At the transition-state theory on r2SCAN+rVV10 level, the reaction Y(MeCp)3 → C18H20Y* + H* (by C-H scission, on the surface's metal atoms; Y(MeCp)3 = tris(methylcyclopentadienyl)yttrium) at a full inhibitor layer of aniline (bound by aniline → C6H6N* + ½ H2; 4.5 per nm²) on clean (100)-oriented TiN surface (1.78 nm² surface unit cell, gas-phase pressure of 10 Pa) (remark: not checked against measurements; a higher saddle may lie on the way; a product has no bond to the surface, and might desorb; from a constrained structure, not a true saddle; other bonds change too; with estimated vibrations) shows a lg(k_rev/s⁻¹), T = 250 °C of -1.3.